Relaxed structures from a DFT study of N2 adsorbed on Ru(0001) precovered with 1.9 chd per nm²

They can include metastable forms and reference structures, such as a clean host or a free molecule. Learned potentials proposed many of the starting structures, and made any amorphous part.

A slab (C18H24N2Ru100), relaxed in rev-vdW-DF2 with the first 50 atoms held:
144
Lattice="13.5531 0 0 -6.7765 11.7373 0 0 0 22.5" pbc="T T F"
Ru 0 1.565 6
Ru 2.711 1.565 6
Ru 5.421 1.565 6
Ru 8.132 1.565 6
Ru 10.842 1.565 6
Ru -1.355 3.912 6
Ru 1.355 3.912 6
Ru 4.066 3.912 6
Ru 6.777 3.912 6
Ru 9.487 3.912 6
Ru -2.711 6.26 6
Ru 0 6.26 6
Ru 2.711 6.26 6
Ru 5.421 6.26 6
Ru 8.132 6.26 6
Ru -4.066 8.607 6
Ru -1.355 8.607 6
Ru 1.355 8.607 6
Ru 4.066 8.607 6
Ru 6.776 8.607 6
Ru -5.421 10.955 6
Ru -2.711 10.955 6
Ru 0 10.955 6
Ru 2.711 10.955 6
Ru 5.421 10.955 6
Ru 1.355 0.782 8.138
Ru 4.066 0.782 8.138
Ru 6.777 0.782 8.138
Ru 9.487 0.782 8.138
Ru 12.198 0.782 8.138
Ru 0 3.13 8.138
Ru 2.711 3.13 8.138
Ru 5.421 3.13 8.138
Ru 8.132 3.13 8.138
Ru 10.843 3.13 8.138
Ru -1.355 5.477 8.138
Ru 1.355 5.477 8.138
Ru 4.066 5.477 8.138
Ru 6.777 5.477 8.138
Ru 9.487 5.477 8.138
Ru -2.711 7.825 8.138
Ru 0 7.825 8.138
Ru 2.711 7.825 8.138
Ru 5.421 7.825 8.138
Ru 8.132 7.825 8.138
Ru -4.066 10.172 8.138
Ru -1.355 10.172 8.138
Ru 1.355 10.172 8.138
Ru 4.066 10.172 8.138
Ru 6.777 10.172 8.138
Ru -1.346 3.908 10.248
Ru -0.004 1.566 10.285
Ru 2.714 1.562 10.288
Ru 5.425 1.565 10.27
Ru 8.135 1.564 10.273
Ru 10.838 1.571 10.285
Ru 1.353 3.919 10.285
Ru 4.068 3.912 10.253
Ru 6.77 3.906 10.255
Ru 9.482 3.912 10.263
Ru -2.71 6.247 10.281
Ru 0.002 6.268 10.29
Ru 2.716 6.256 10.266
Ru 5.416 6.255 10.277
Ru 8.141 6.259 10.278
Ru -4.075 8.608 10.254
Ru -1.354 8.623 10.289
Ru 1.349 8.611 10.256
Ru 4.057 8.604 10.271
Ru 6.781 8.615 10.284
Ru 2.718 10.946 10.276
Ru -5.425 10.959 10.264
Ru -2.718 10.956 10.264
Ru 0.002 10.957 10.265
Ru 5.419 10.952 10.287
Ru 1.33 0.8 12.344
Ru 6.775 0.816 12.319
Ru 9.496 0.751 12.318
Ru 12.2 0.767 12.341
Ru -0.015 3.104 12.324
Ru 2.707 3.144 12.327
Ru 5.434 3.143 12.317
Ru -1.35 5.486 12.321
Ru 6.78 5.473 12.329
Ru -2.704 7.808 12.312
Ru -0.05 7.814 12.325
Ru 5.468 7.837 12.322
Ru 8.105 7.845 12.323
Ru 4.105 10.179 12.336
Ru 6.763 10.178 12.341
Ru 4.06 0.813 12.394
Ru 8.136 3.068 12.38
Ru 10.826 3.12 12.377
Ru 1.331 5.462 12.395
Ru 4.112 5.501 12.384
Ru 9.477 5.502 12.397
Ru 2.739 7.792 12.362
Ru -4.069 10.109 12.374
Ru -1.406 10.174 12.367
Ru 1.366 10.179 12.447
H 1.69 0.712 14.396
H 2.584 3.48 14.381
H 7.049 5.323 14.365
C 2.935 7.211 14.447
N 1.336 10.17 14.385
C 8.767 2.791 14.458
C 10.185 3.256 14.453
C 10.352 4.692 14.49
C 4.016 6.183 14.461
C 1.59 6.681 14.475
C -3.451 9.851 14.46
C -2.019 10.267 14.457
C -1.802 11.695 14.48
C 3.888 0.895 14.568
C 1.323 5.274 14.575
C 9.239 5.595 14.574
H 5.987 0.326 14.707
H 8.711 1.718 14.719
H -2.201 5.091 14.718
H 4.985 6.647 14.72
H 0.762 7.375 14.689
H -3.542 8.781 14.722
H 4.194 1.902 14.874
H 0.301 5.022 14.883
H 9.5 6.611 14.891
H 10.941 2.66 14.984
H 3.104 8.156 14.98
H -1.288 9.651 14.996
C 2.538 0.447 15.102
C 2.39 4.332 15.103
C 7.897 5.1 15.088
H 6.847 3.223 15.4
C 7.881 3.605 15.405
H 4.54 4.296 15.423
C 3.715 5.027 15.418
H -5.354 10.347 15.408
C -4.307 10.69 15.412
N 1.301 10.162 15.513
H 2.283 1.04 16
H 2.005 3.803 15.995
H 7.604 5.691 15.976
H 8.271 3.467 16.436
H 3.648 5.445 16.444
H -3.915 10.533 16.439

A slab (C18H24N2Ru100), relaxed in rev-vdW-DF2 with the first 50 atoms held:
144
Lattice="13.5531 0 0 -6.7765 11.7373 0 0 0 22.5" pbc="T T F"
Ru 0 1.565 6
Ru 2.711 1.565 6
Ru 5.421 1.565 6
Ru 8.132 1.565 6
Ru 10.842 1.565 6
Ru -1.355 3.912 6
Ru 1.355 3.912 6
Ru 4.066 3.912 6
Ru 6.777 3.912 6
Ru 9.487 3.912 6
Ru -2.711 6.26 6
Ru 0 6.26 6
Ru 2.711 6.26 6
Ru 5.421 6.26 6
Ru 8.132 6.26 6
Ru -4.066 8.607 6
Ru -1.355 8.607 6
Ru 1.355 8.607 6
Ru 4.066 8.607 6
Ru 6.776 8.607 6
Ru -5.421 10.955 6
Ru -2.711 10.955 6
Ru 0 10.955 6
Ru 2.711 10.955 6
Ru 5.421 10.955 6
Ru 1.355 0.782 8.138
Ru 4.066 0.782 8.138
Ru 6.777 0.782 8.138
Ru 9.487 0.782 8.138
Ru 12.198 0.782 8.138
Ru 0 3.13 8.138
Ru 2.711 3.13 8.138
Ru 5.421 3.13 8.138
Ru 8.132 3.13 8.138
Ru 10.843 3.13 8.138
Ru -1.355 5.477 8.138
Ru 1.355 5.477 8.138
Ru 4.066 5.477 8.138
Ru 6.777 5.477 8.138
Ru 9.487 5.477 8.138
Ru -2.711 7.825 8.138
Ru 0 7.825 8.138
Ru 2.711 7.825 8.138
Ru 5.421 7.825 8.138
Ru 8.132 7.825 8.138
Ru -4.066 10.172 8.138
Ru -1.355 10.172 8.138
Ru 1.355 10.172 8.138
Ru 4.066 10.172 8.138
Ru 6.777 10.172 8.138
Ru 2.71 6.265 10.246
Ru 0.006 1.558 10.262
Ru 2.702 1.568 10.258
Ru 5.418 1.561 10.285
Ru 8.138 1.578 10.28
Ru 10.845 1.568 10.255
Ru -1.363 3.904 10.279
Ru 1.363 3.911 10.277
Ru 4.058 3.921 10.283
Ru 6.789 3.909 10.28
Ru 9.503 3.918 10.256
Ru -2.709 6.26 10.276
Ru 0.001 6.264 10.289
Ru 5.421 6.254 10.253
Ru 8.133 6.267 10.28
Ru -4.063 8.602 10.27
Ru -1.345 8.62 10.274
Ru 1.349 8.615 10.273
Ru 4.071 8.607 10.275
Ru 6.769 8.609 10.277
Ru 2.711 10.942 10.281
Ru -5.42 10.96 10.257
Ru -2.709 10.969 10.282
Ru -0.002 10.965 10.266
Ru 5.42 10.956 10.271
Ru 6.778 0.797 12.317
Ru 9.517 0.769 12.322
Ru 12.204 0.768 12.311
Ru 0.007 3.145 12.31
Ru 2.712 3.131 12.335
Ru 5.447 3.131 12.296
Ru -1.309 5.492 12.327
Ru 1.339 5.455 12.32
Ru 6.767 5.512 12.317
Ru 9.471 5.532 12.348
Ru -2.691 7.807 12.334
Ru -0.037 7.815 12.33
Ru 2.688 7.813 12.318
Ru 8.176 7.842 12.308
Ru -4.064 10.143 12.328
Ru -1.359 10.164 12.32
Ru 4.099 10.184 12.32
Ru 6.753 10.19 12.313
Ru 8.117 3.171 12.436
Ru 1.323 0.766 12.487
Ru 4.108 0.821 12.458
Ru 10.899 3.117 12.472
Ru 4.04 5.463 12.458
Ru 5.474 7.839 12.457
Ru 1.332 10.181 12.488
H 9.571 0.517 14.229
H 2.377 7.927 14.18
H -4.115 9.826 14.207
C 9.133 4.147 14.339
C 3.251 1.73 14.387
C 5.811 6.595 14.375
N 1.23 10.185 14.417
C 1.838 1.367 14.531
C 10.524 3.738 14.517
H 8.928 5.231 14.493
C 4.781 5.561 14.51
C 4.275 0.736 14.621
C 10.847 2.348 14.586
H 3.505 2.789 14.575
C 8.065 3.207 14.608
C 3.402 5.935 14.563
H 6.855 6.286 14.567
C 5.474 7.981 14.62
C -5.317 11.728 14.591
H 5.254 1.124 14.927
H 1.154 2.138 14.897
H 11.856 2.106 14.936
H 7.115 3.652 14.927
H -2.314 4.494 14.854
H 5.093 4.583 14.891
H 2.707 5.17 14.924
C 3.021 7.354 14.938
H 6.307 8.621 14.935
C 9.776 1.35 14.984
C -4.282 10.678 14.96
H -6.326 11.524 14.961
H 3.906 9.302 15.295
H -2.154 10.446 15.29
H 7.648 1.224 15.37
C 8.449 1.981 15.41
C 4.189 8.239 15.375
C -2.921 11.234 15.382
N 1.182 10.188 15.547
H 2.263 7.309 15.741
H 10.169 0.72 15.804
H -4.7 10.056 15.775
H 8.539 2.285 16.473
H 4.384 8.046 16.451
H -2.971 11.502 16.458

A slab (C18H24N2Ru100), relaxed in rev-vdW-DF2 with the first 50 atoms held:
144
Lattice="13.5531 0 0 -6.7765 11.7373 0 0 0 22.5" pbc="T T F"
Ru 0 1.565 6
Ru 2.711 1.565 6
Ru 5.421 1.565 6
Ru 8.132 1.565 6
Ru 10.842 1.565 6
Ru -1.355 3.912 6
Ru 1.355 3.912 6
Ru 4.066 3.912 6
Ru 6.777 3.912 6
Ru 9.487 3.912 6
Ru -2.711 6.26 6
Ru 0 6.26 6
Ru 2.711 6.26 6
Ru 5.421 6.26 6
Ru 8.132 6.26 6
Ru -4.066 8.607 6
Ru -1.355 8.607 6
Ru 1.355 8.607 6
Ru 4.066 8.607 6
Ru 6.776 8.607 6
Ru -5.421 10.955 6
Ru -2.711 10.955 6
Ru 0 10.955 6
Ru 2.711 10.955 6
Ru 5.421 10.955 6
Ru 1.355 0.782 8.138
Ru 4.066 0.782 8.138
Ru 6.777 0.782 8.138
Ru 9.487 0.782 8.138
Ru 12.198 0.782 8.138
Ru 0 3.13 8.138
Ru 2.711 3.13 8.138
Ru 5.421 3.13 8.138
Ru 8.132 3.13 8.138
Ru 10.843 3.13 8.138
Ru -1.355 5.477 8.138
Ru 1.355 5.477 8.138
Ru 4.066 5.477 8.138
Ru 6.777 5.477 8.138
Ru 9.487 5.477 8.138
Ru -2.711 7.825 8.138
Ru 0 7.825 8.138
Ru 2.711 7.825 8.138
Ru 5.421 7.825 8.138
Ru 8.132 7.825 8.138
Ru -4.066 10.172 8.138
Ru -1.355 10.172 8.138
Ru 1.355 10.172 8.138
Ru 4.066 10.172 8.138
Ru 6.777 10.172 8.138
Ru 0.001 1.562 10.273
Ru 2.707 1.558 10.252
Ru 5.42 1.566 10.279
Ru 8.132 1.553 10.26
Ru 10.842 1.568 10.266
Ru -1.357 3.912 10.266
Ru 1.365 3.913 10.288
Ru 4.062 3.916 10.265
Ru 6.764 3.912 10.284
Ru 9.492 3.908 10.28
Ru -2.709 6.263 10.264
Ru -0.006 6.271 10.288
Ru 2.715 6.259 10.275
Ru 5.42 6.263 10.255
Ru 8.132 6.274 10.289
Ru -4.062 8.608 10.262
Ru -1.346 8.608 10.251
Ru 1.352 8.606 10.275
Ru 4.061 8.606 10.28
Ru 6.774 8.609 10.263
Ru -2.717 10.947 10.292
Ru 2.71 10.949 10.264
Ru -5.43 10.954 10.26
Ru 0.003 10.955 10.281
Ru 5.41 10.955 10.288
Ru 1.368 0.798 12.313
Ru 4.085 0.776 12.318
Ru 6.775 0.771 12.318
Ru 0.006 3.136 12.335
Ru 8.123 3.145 12.309
Ru -1.345 5.477 12.328
Ru 1.319 5.515 12.327
Ru 6.782 5.479 12.332
Ru 9.493 5.455 12.318
Ru -0.004 7.792 12.332
Ru 2.719 7.824 12.329
Ru 5.402 7.832 12.329
Ru 4.097 10.124 12.329
Ru -1.357 10.19 12.334
Ru 6.763 10.163 12.321
Ru 9.495 0.827 12.369
Ru 12.232 0.776 12.396
Ru 2.711 3.146 12.382
Ru 5.444 3.119 12.403
Ru 10.803 3.153 12.375
Ru 4.02 5.502 12.378
Ru -2.71 7.767 12.374
Ru 8.158 7.824 12.375
Ru -4.065 10.203 12.393
Ru 1.354 10.156 12.471
C 9.964 1.306 14.445
H -0.205 2.94 14.369
H 6.564 5.285 14.368
H -1.685 10.061 14.385
N 1.351 10.177 14.416
C 11.113 0.422 14.479
C 4.347 2.757 14.49
C 10.294 2.762 14.465
C 3.19 3.629 14.452
C 3.506 5.088 14.461
C -3.351 7.481 14.45
C 8.775 7.92 14.456
C -4.975 9.351 14.487
C 12.457 0.915 14.571
C 5.688 3.26 14.577
C -3.877 10.274 14.571
H 4.184 1.692 14.717
H 9.404 3.362 14.73
H 2.612 5.683 14.72
H -3.271 6.407 14.704
H 7.568 9.722 14.716
H 4.161 11.097 14.707
H 13.199 0.169 14.88
H 6.438 2.518 14.878
H -4.161 11.288 14.881
H 9.075 0.963 14.993
H 2.302 3.28 15
H 8.032 7.314 14.996
C -0.832 2.319 15.088
C 5.939 4.668 15.09
C -2.53 9.805 15.098
C 11.448 3.098 15.413
H -1.897 4.181 15.415
C 4.658 5.439 15.406
H 4.851 6.523 15.402
H -1.436 7.951 15.391
C -2.478 8.307 15.401
N 1.338 10.208 15.542
H -0.173 2.264 15.975
H 6.596 4.621 15.979
H -2.26 10.391 15.996
H 11.133 2.824 16.441
H 4.342 5.169 16.436
H -2.865 8.152 16.431

A slab (C18H24N2Ru100), relaxed in rev-vdW-DF2 with the first 50 atoms held:
144
Lattice="13.5531 0 0 -6.7765 11.7373 0 0 0 22.5" pbc="T T F"
Ru 0 1.565 6
Ru 2.711 1.565 6
Ru 5.421 1.565 6
Ru 8.132 1.565 6
Ru 10.842 1.565 6
Ru -1.355 3.912 6
Ru 1.355 3.912 6
Ru 4.066 3.912 6
Ru 6.777 3.912 6
Ru 9.487 3.912 6
Ru -2.711 6.26 6
Ru 0 6.26 6
Ru 2.711 6.26 6
Ru 5.421 6.26 6
Ru 8.132 6.26 6
Ru -4.066 8.607 6
Ru -1.355 8.607 6
Ru 1.355 8.607 6
Ru 4.066 8.607 6
Ru 6.776 8.607 6
Ru -5.421 10.955 6
Ru -2.711 10.955 6
Ru 0 10.955 6
Ru 2.711 10.955 6
Ru 5.421 10.955 6
Ru 1.355 0.782 8.138
Ru 4.066 0.782 8.138
Ru 6.777 0.782 8.138
Ru 9.487 0.782 8.138
Ru 12.198 0.782 8.138
Ru 0 3.13 8.138
Ru 2.711 3.13 8.138
Ru 5.421 3.13 8.138
Ru 8.132 3.13 8.138
Ru 10.843 3.13 8.138
Ru -1.355 5.477 8.138
Ru 1.355 5.477 8.138
Ru 4.066 5.477 8.138
Ru 6.777 5.477 8.138
Ru 9.487 5.477 8.138
Ru -2.711 7.825 8.138
Ru 0 7.825 8.138
Ru 2.711 7.825 8.138
Ru 5.421 7.825 8.138
Ru 8.132 7.825 8.138
Ru -4.066 10.172 8.138
Ru -1.355 10.172 8.138
Ru 1.355 10.172 8.138
Ru 4.066 10.172 8.138
Ru 6.777 10.172 8.138
Ru 8.129 1.577 10.246
Ru 0.019 1.552 10.277
Ru 2.711 1.562 10.271
Ru 5.434 1.569 10.281
Ru 10.846 1.571 10.283
Ru -1.361 3.906 10.256
Ru 1.35 3.91 10.258
Ru 4.063 3.918 10.264
Ru 6.784 3.917 10.251
Ru 9.493 3.919 10.266
Ru -2.711 6.249 10.283
Ru -0.011 6.255 10.281
Ru 2.712 6.259 10.286
Ru 5.414 6.257 10.266
Ru 8.131 6.264 10.286
Ru -4.075 8.614 10.269
Ru -1.352 8.607 10.279
Ru 1.351 8.613 10.282
Ru 4.067 8.617 10.258
Ru 6.775 8.619 10.285
Ru -5.42 10.943 10.262
Ru 2.698 10.94 10.286
Ru -2.711 10.96 10.282
Ru -0.004 10.965 10.263
Ru 5.414 10.95 10.254
Ru 4.079 0.811 12.299
Ru 9.495 0.805 12.315
Ru 12.195 0.791 12.314
Ru 0.047 3.125 12.306
Ru 8.129 3.142 12.303
Ru 10.85 3.143 12.335
Ru 2.688 3.156 12.314
Ru 1.374 5.474 12.328
Ru 4.045 5.508 12.335
Ru 6.754 5.496 12.315
Ru -2.701 7.849 12.324
Ru 0.026 7.779 12.316
Ru 2.722 7.804 12.328
Ru 5.402 7.798 12.329
Ru 8.087 7.805 12.313
Ru 4.069 10.136 12.318
Ru -4.015 10.185 12.345
Ru -1.36 10.151 12.345
Ru -1.333 5.455 12.44
Ru 1.346 10.122 12.44
Ru 1.411 0.792 12.451
Ru 6.794 0.813 12.461
Ru 5.401 3.169 12.456
Ru 9.458 5.533 12.47
Ru 6.734 10.151 12.479
H 9.813 0.764 14.2
H 12.052 0.939 14.241
H -2.797 8.107 14.234
C 0.002 10.505 14.333
C -4.992 11.167 14.337
N 5.213 3.232 14.387
C -2.371 4.465 14.383
C 6.496 0.191 14.511
H 11.4 3.388 14.544
C 9.796 4.883 14.531
H -0.857 9.808 14.476
C 7.5 10.177 14.513
H -3.947 10.8 14.472
C 1.528 0.823 14.624
C 7.589 1.116 14.552
C -1.301 5.412 14.612
C 9.478 6.277 14.586
C 1.327 9.996 14.611
C 6.14 10.613 14.594
H 9.061 4.136 14.846
H 5.514 0.48 14.896
H 2.4 1.422 14.915
H 7.352 2.117 14.916
H -0.341 4.973 14.906
H 8.467 6.517 14.931
H 1.386 8.94 14.897
H 7.779 9.179 14.863
C 12.618 0.307 15.007
C 8.967 0.626 14.96
C -3.004 7.272 14.993
H 5.425 9.868 14.956
C 0.291 1.109 15.446
H 0.064 2.188 15.429
C -1.676 6.641 15.415
H -0.867 7.389 15.365
H 3.254 10.523 15.416
C 2.222 10.906 15.423
N 5.097 3.231 15.509
H 11.872 0.291 15.824
H 9.345 1.291 15.76
H -3.4 7.897 15.816
H 0.516 0.849 16.501
H -1.762 6.337 16.479
H 1.878 10.873 16.478
